DFT results

Formula  Symmetry  System  Method  Result
ZrHf2S6  Cm  +2% strain applied along the [100] axis  PET-OMAD-S (machine-learned potential)  total energy per atom referenced to zero strain 2.664 meV per atom; uniaxial stress (tension positive) 1.974 GPa
TaLaMg2Se6  R-3  -  hybrid DFT (HSE06)  calculated min. direct gap 1.289 eV
BiGaCu2O6  R3  -  DFT (PBEsol)  compression modulus 144 GPa
1T-TaS2  P-3m1  -  HSE06+D3(BJ)  electronic density of states near the Fermi level (within about 0.2 eV) 0.381 states/eV per atom; ⟨v_F⟩ 6.771 10⁵ m/s